DFT results

Task: estimate the HSE06 result for monoclinic VO2 in No. 15.
Answer: calculated band gap 1.96 eV
In experiments on VO2 (monoclinic), the band gap is 0.7 eV (semiconducting phase below 67 C).

Q: What does r2SCAN+rVV10 give for tetragonal CaCrC in No. 129?
A: The electrons per atom (filled shells, Cr 3d) is 5.1, the band centre from the Fermi level (filled shells, Cr 3d) is -2.76 eV, the electrons per atom (filled shells, C 2p) is 3.6 and the band centre from the Fermi level (filled shells, C 2p) is -3.43 eV.

Q: What does r2SCAN give for tetragonal Sc3ZrGa12 in No. 123?
A: The colour CIELAB (L*) is 85, the colour CIELAB (a*) is -1, the colour CIELAB (b*) is -2 and the colour CIELAB (C*) is 2.

Q: What does r2SCAN give for orthorhombic MgB2C2 in No. 58?
A: The electron density of states mass is 1.6 m_e, the effective density of conduction states at 300 K is 5.2e+19 per cm³, the distance to the next conduction band is 0.15 eV, the hole mass is 0.88 m_e, the hole density of states mass is 0.96 m_e and the effective density of valence states at 300 K is 2.4e+19 per cm³.

Task: estimate the r2SCAN result for BaRuIrO6 in P312.
Answer: mean Bader basin volume (Ba) 25.7 Å³, mean Bader basin volume (Ru) 10.1 Å³, mean Bader basin volume (Ir) 11.8 Å³ and mean Bader basin volume (O) 14.6 Å³

Q: What does r2SCAN give for monoclinic Mn2Pd3Al in No. 10?
A: The states at the Fermi level per eV per atom of its element (Mn 3d) is 0.19, the states at the Fermi level per eV per atom of its element (Pd 4d) is 0.19 and the states at the Fermi level per eV per atom of its element (Al 3p) is 0.49.

Q: What does r2SCAN give for cubic TaMn4Ru in No. 216?
A: The net spin moment (with spin-orbit coupling) is 1.06 μB per formula unit.

Task: estimate the r2SCAN result for hexagonal TmPtAs in No. 194 (remark: metallic, and in good metals electrons carry most of the heat).
Answer: bulk over shear modulus 2.71, longitudinal sound speed 3.91 km/s, transverse sound speed 1.94 km/s, mean sound speed 2.18 km/s, Debye temperature 241 K and minimum lattice thermal conductivity 0.60 W/(m K)